Calculated properties

Al segregated to the (21-31) twin boundary of hcp Ru, substitutional at a Ru site 2.2 Å from the GB plane, one solute per 0.93 nm² by r²SCAN (remark: this method missed its lab check) -> segregation energy ΔE_seg from a bulk Ru substitutional site (negative if bound) -0.45 eV